Computed values

Formula & Symmetry & Theory & Result \\
\hline
ZrNiAl2 & Cmcm & r²SCAN & G 82.1 GPa; elastic modulus 206 GPa; Poisson's coefficient ν 0.25; density 5.41 g/cm³; bulk modulus B 138 GPa; universal anisotropy index A^U 0.72 \\
Co$_2$NaF$_6$ & C2/m, monoclinic & HSE & calculated bandgap energy 0.43 eV \\
RhMgCa & Imma, orthorhombic & r²SCAN & reflectance dip wavelength 390 nm; R$_{min}$ at the reflectivity dip 45 % \\
Pd$_6$SiBi$_2$ & Immm, orthorhombic & r²SCAN & Fermi-level density of states 0.33 per eV per atom \\
Ta3W & R-3m & r²SCAN & L* 75; CIELAB a* (+ red, − green) 0.00; CIE b* 0.00; C*$_{ab}$ 0.00 \\
Ag$_2$SrAs$_2$ & I4/mmm, tetragonal & r²SCAN & stiffness coefficient c$_{11}$ 109 GPa; stiffness coefficient c$_{12}$ 28.0 GPa; stiffness coefficient c$_{13}$ 57.6 GPa; stiffness coefficient c$_{33}$ 99.2 GPa; stiffness coefficient c$_{44}$ 8.0 GPa; stiffness coefficient c$_{66}$ 17.7 GPa \\
Ag$_6$SiF$_{12}$ & R-3, rhombohedral & r²SCAN & plasma frequency ω$_p$ 0.59 eV; Fermi-surface rms average of v$_F$ 0.70 ×10⁵ m/s; bulk resistivity × electron mean free path 106 ×10⁻¹⁶ Ω m²; min. plasma freq. 0.30 eV; highest plasma frequency ω$_p$ in any direction 0.69 eV; resistivity × MFP along the best axis 78.2 ×10⁻¹⁶ Ω m² \\
AuYSrS$_3$ & P2$_1$/m, monoclinic & r²SCAN & ΔE(VB1–VB2) 0.76 eV \\